With r²SCAN+rVV10, we obtain for a capacitor stack at 0 V (film: wurtzite Al0.75Y0.25N (0001), both electrodes: Co (0001)) (8 cation planes thick, ordered alloy with zigzag chains of the rarer cation, hcp Co strained to fit the film, abrupt single-domain model, at the interface that the polarization points away from) (remark: not checked against measurements) an areal number density of film Y to electrode Co contacts of 10.7 per nm², a shortest distance from a film yttrium atom to an electrode cobalt atom of 2.82 Å and an interatomic distance averaged over Y(film)···Co(electrode) contacts of 3.09 Å.